Calculated properties

Task: estimate the DFT-HSE06 result for Sc₂MgO₄ [R3m, No. 160].
Answer: volume 12.2 Å³ per atom

Q: What does WC give for Hf2GaSb3 [P-4m2] (at 1.5 GPa)?
A: The density of states within about 0.2 eV of the Fermi level is 0.366 states/eV per atom.